La8O10F3 (R-3m) was studied in r2SCAN meta-GGA, where its magnetic moment equals 0.00 μB per atom.

Within r2SCAN meta-GGA, Li2Zr4O3 (R-3m) is found to have a magnetic moment of 0.00 μB per atom.

Within r2SCAN+rVV10, CsGaSiSe4 (I-4) is found to have a magnetic moment of 0.00 μB per atom.

Within r2SCAN meta-GGA, Ca3AgSi3 (C2/m) is found to have a magnetic moment of 0.00 μB per atom.

Ac2AsS (R-3m) was studied in r2SCAN meta-GGA, where its magnetic moment equals 0.00 μB per atom.

Within r2SCAN meta-GGA, Ti2W2N5 (P-3m1) is found to have a magnetic moment of 0.00 μB per atom.

Within r2SCAN+rVV10, AlSi3AsSe6 (R3m) is found to have a magnetic moment of 0.00 μB per atom.

Li2Cr2O7 (P-1) was studied in r2SCAN+rVV10, where its magnetic moment equals 0.00 μB per atom.

Ca2Au3Sb (Pmm2) was studied in r2SCAN meta-GGA, where its magnetic moment equals 0.00 μB per atom.

Mg15OsBr6Cl26 (C2/m) was studied in r2SCAN+rVV10, where its magnetic moment equals 0.00 μB per atom.

Within r2SCAN meta-GGA, Sr6Nb7O21 (R-3) is found to have a magnetic moment of 0.00 μB per atom.

Within r2SCAN meta-GGA, SrRuSn2 (Cmcm) is found to have a magnetic moment of 0.00 μB per atom.